Simulation summary

crystal, system, theory, remark, result
"solid Ti(C4H9O)(C6H6NO)2(OiPr) (C4H9O has SMILES CC(C)C[O-], C6H6NO has SMILES [O-]Cc1ccccn1)", "molecular crystal, space group P21/c, 4 formula units per primitive cell", PBE0-D4//rev-vdW-DF2, the same calculation in rev-vdW-DF2 missed its lab check on differences between like compounds, static sublimation energy (no vibrations) 156.7 kJ/mol; sublimation enthalpy at 298 K (estimated as the static energy minus 2RT) 151.7 kJ/mol; D4 dispersion part of the static sublimation energy 143.5 kJ/mol
Y(C5H5)3 as a crystalline solid, "molecules joined by long bonds, space group P21/c, 8 formula units per primitive cell, hypothetical packing copied from the Ho analogue", r²SCAN-D4//rev-vdW-DF2, the same calculation in rev-vdW-DF2 missed its lab check on differences between like compounds, static sublimation energy (no vibrations) 116.1 kJ/mol; sublimation enthalpy at 298 K (estimated as the static energy minus 2RT) 111.1 kJ/mol; D4 dispersion part of the static sublimation energy 64.7 kJ/mol
solid C20H40Cl2N4Si2 (SMILES CC(C)(C)N1C=CN(C(C)(C)C)[Si]1(Cl)[Si]1(Cl)N(C(C)(C)C)C=CN1C(C)(C)C), "molecular crystal, space group P21/c, 4 formula units per primitive cell", r²SCAN+rVV10//rev-vdW-DF2, the same calculation in rev-vdW-DF2 missed its lab check on differences between like compounds, static sublimation energy (no vibrations) 140.5 kJ/mol; sublimation enthalpy at 298 K (estimated as the static energy minus 2RT) 135.5 kJ/mol
solid Ga(C13H35N3Si3)Cl (C13H35N3Si3 has SMILES C[Si](C)(C)[N-]CCN(CC[N-][Si](C)(C)C)[Si](C)(C)C), "molecular crystal, SG P21/c, 4 f.u./primitive cell, hypothetical packing modeled on the Al analog", PBE0-D4//rev-vdW-DF2, the same calculation in rev-vdW-DF2 missed its lab check on differences between like compounds, static sublimation energy (no vibrations) 121.0 kJ/mol; sublimation enthalpy at 298 K (estimated as the static energy minus 2RT) 116.1 kJ/mol; D4 dispersion part of the static sublimation energy 129.0 kJ/mol
solid Co(C15H26P)(CO) (C15H26P has SMILES CCP(CC)CC[c-]1c(C)c(C)c(C)c1C), "molecular crystal, P212121, Z = 4 (primitive cell)", r²SCAN+rVV10//rev-vdW-DF2, the same calculation in rev-vdW-DF2 missed its lab check on differences between like compounds, static sublimation energy (no vibrations) 122.8 kJ/mol; sublimation enthalpy at 298 K (estimated as the static energy minus 2RT) 117.9 kJ/mol
SiF4 as a crystalline solid, "molecular solid of I-43m symmetry, primitive cell containing 1 formula unit, packing assumed from the corresponding germanium compound", PBE0-D4//rev-vdW-DF2, the same calculation in rev-vdW-DF2 missed its lab check on differences between like compounds, static sublimation energy (no vibrations) 39.0 kJ/mol; sublimation enthalpy at 298 K 34.1 kJ/mol; D4 dispersion part of the static sublimation energy 30.3 kJ/mol
direct conversion of solid Nb2Cl10 into Nb2Cl10 vapor, "molecular solid crystallizing in C2/m, primitive cell containing 3 formula units", PBE0-D4//rev-vdW-DF2, the same calculation in rev-vdW-DF2 missed its lab check on differences between like compounds, static sublimation energy (no vibrations) 106.6 kJ/mol; sublimation enthalpy at 298 K 101.6 kJ/mol; D4 dispersion part of the static sublimation energy 128.9 kJ/mol
solid Ti(C5H5)(C3H3N2)Cl2 (C3H3N2 has SMILES c1cn[n-]c1), "molecular solid, Pbca (No. 61), 8 formula units per unit cell", r²SCAN+rVV10//rev-vdW-DF2, the same calculation in rev-vdW-DF2 missed its lab check on differences between like compounds, static sublimation energy (no vibrations) 112.4 kJ/mol; sublimation enthalpy at 298 K (estimated as the static energy minus 2RT) 107.4 kJ/mol
solid Os(C6H8)(C6H6) (C6H8 has SMILES C1=CCCC=C1), "molecular crystal, space group P212121, 4 formula units per primitive cell, hypothetical packing copied from the Ru analogue", r²SCAN-D4//rev-vdW-DF2, the same calculation in rev-vdW-DF2 missed its lab check on differences between like compounds, static sublimation energy (no vibrations) 93.9 kJ/mol; sublimation enthalpy at 298 K (estimated as the static energy minus 2RT) 88.9 kJ/mol; D4 dispersion part of the static sublimation energy 60.3 kJ/mol
the sublimation Al2(NHtBu)2(NMe2)4(s) → Al2(NHtBu)2(NMe2)4(g), "molecular crystal, space group P21/c, 2 formula units per primitive cell", r²SCAN+rVV10//rev-vdW-DF2, the same calculation in rev-vdW-DF2 missed its lab check on differences between like compounds, static sublimation energy (no vibrations) 141.4 kJ/mol; sublimation enthalpy at 298 K (estimated as the static energy minus 2RT) 136.4 kJ/mol
solid Ti(C15H28N3)(NMe2)3 (C15H28N3 has SMILES CN(C)C(=NC1CCCCC1)[N-]C1CCCCC1), "molecular crystal, space group P21/c, 4 formula units per primitive cell", r²SCAN+rVV10//rev-vdW-DF2, the same calculation in rev-vdW-DF2 missed its lab check on differences between like compounds, static sublimation energy (no vibrations) 149.1 kJ/mol; sublimation enthalpy at 298 K 145.5 kJ/mol
solid In(C6H14NS)2Cl (C6H14NS has SMILES CN(C)CC(C)(C)[S-]), "molecular crystal, P212121, Z = 4 (primitive cell)", rev-vdW-DF2, this method missed its lab check on differences between like compounds; this functional's sublimation energies depend on the pseudopotentials, static sublimation energy (no vibrations) 135.6 kJ/mol; sublimation enthalpy at 298 K (estimated as the static energy minus 2RT) 130.6 kJ/mol; energy to separate the crystal into unrelaxed molecules 141.4 kJ/mol; energy change of a free molecule on relaxing from its shape in the crystal -5.9 kJ/mol
solid Ir(C6H8)(C5H4Me) (C6H8 has SMILES C1=CCCC=C1), "molecular crystal, space group P21/c, 4 formula units per primitive cell", PBE0-D4//rev-vdW-DF2, the same calculation in rev-vdW-DF2 missed its lab check on differences between like compounds, static sublimation energy (no vibrations) 94.5 kJ/mol; sublimation enthalpy at 298 K 88.9 kJ/mol; D4 dispersion part of the static sublimation energy 104.6 kJ/mol
solid In(iPr-guan)2(NMe2), "molecular crystal, SG P21/c, 4 f.u./primitive cell, hypothetical packing modeled on the Ga analog", r²SCAN+rVV10//rev-vdW-DF2, the same calculation in rev-vdW-DF2 missed its lab check on differences between like compounds, static sublimation energy (no vibrations) 138.3 kJ/mol; sublimation enthalpy at 298 K (estimated as the static energy minus 2RT) 133.4 kJ/mol
sublimation In2(dmap)2(Me)4(s) → In2(dmap)2(Me)4(g), "ordered model of a disordered molecular solid, P21/c symmetry, primitive-cell Z = 4", PBE0-D4//rev-vdW-DF2, the same calculation in rev-vdW-DF2 missed its lab check on differences between like compounds, static sublimation energy (no vibrations) 108.6 kJ/mol; sublimation enthalpy at 298 K (estimated as the static energy minus 2RT) 103.6 kJ/mol; D4 dispersion part of the static sublimation energy 120.3 kJ/mol
solid Rh(C12H21Si)(C2H4)2 (C12H21Si has SMILES Cc1c(C)c([Si](C)(C)C)[c-](C)c1C), "molecular solid crystallizing in P-1, primitive cell containing 2 formula units", PBE0-D4//rev-vdW-DF2, the same calculation in rev-vdW-DF2 missed its lab check on differences between like compounds, static sublimation energy (no vibrations) 98.6 kJ/mol; sublimation enthalpy at 298 K (estimated as the static energy minus 2RT) 93.6 kJ/mol; D4 dispersion part of the static sublimation energy 114.9 kJ/mol